compound	space group	system	method	electron affinity (EA) [eV]
(100)-oriented TlCuBiCl6 surface	C2	slab thickness = 10.4 Å	HSE06	5.6